compound & space group & method & result \\
\hline
Ba4Au3Ge20 (barium gold germanide) & Pm-3n, no. 223 & DFT (r2SCAN) & average QTAIM charge of Ba 1.40 e; average QTAIM charge of Au -0.80 e; average QTAIM charge of Ge -0.16 e \\
CoNi2Zn intermetallic & Cmmm, no. 65 & DFT (r2SCAN) & average QTAIM charge of Co 0.15 e; average QTAIM charge of Ni -0.20 e; average QTAIM charge of Zn 0.25 e \\